an O vacancy near the interface of Al2O3 on As-terminated In0.5Ga0.5As(001), 5.2 Å into the amorphous Al2O3 from interface 1, the upper As-terminated (001) face of In0.5Ga0.5As against Al2O3, at a site bonded to 3 Al
functional: HISS
remark: one site in one model; shallow levels aren't counted; a lower structure may be missing
stable charge across the gap of In0.5Ga0.5As: 2 e